## orthorhombic BaSrAl₄S₄Se₄ (C222)
r2SCAN+rVV10 results
remark: doubtful: it includes the strain energy of another functional's geometry
ΔH_mix relative to BaAl₂S₂Se₂ (Cccm) and SrAl₂S₂Se₂ (Cccm): 2.552 meV atom⁻¹